First-principles data

PBEsol run on RuRh4 [No. 87] finished: atomic volume = 13.5 Å3/atom
PBEsol run on BiMnSe3(100) surface [No. 11], d_slab = 12.0 Å finished: WF = 4.84 eV
rev-vdW-DF2 run on CrPtPd6 [No. 123], Au incorporated on the Pt sublattice (Au_Pt), sublattice concentration 1/4 finished: DOS within ~0.4 eV of EF = 1.386 states/eV per atom, spin polarization around the Fermi energy = 30.76 %, highest spin moment of any atom = 2.823 μ_B
r2SCAN run on CdSnAsSb [No. 24], P incorporated on the Sb sublattice (P_Sb), 25% P doping finished: lattice parameter along the a axis = 6.265 Å, lattice parameter b = 6.305 Å, unit-cell parameter c = 12.30 Å, average bond length at the dopant site (4 nearest neighbors) = 2.580 Å, ΔV_atom/V_atom = -3.853 %
v2-sregTM run on Ta3V3Nb [No. 148] finished: DOS within ~0.4 eV of EF = 1.546 states/eV per atom
LDA run on ZrP2O6F2 [No. 147], neutral F interstitial (F_i), 33-atom simulation cell (remark: doubtful: the moment doesn't fit the electron count, so bands are partly filled on this k-mesh) finished: total spin magnetic moment of the cell = 0.556 μ_B, highest spin moment of any atom = 0.045 μ_B
HSE12s run on WCoGe [P-62m], (10-10) surface, 5.2 Å film (remark: doubtful: it includes the strain energy of another functional's geometry) finished: specific surface energy = 1.73 J/m²
vdW-DF2 run on ordered ZnS0.2Te0.8(100) surface [No. 44], d_slab = 8.4 Å finished: computed smallest valence-to-conduction band gap at the same k-point = 1.624 eV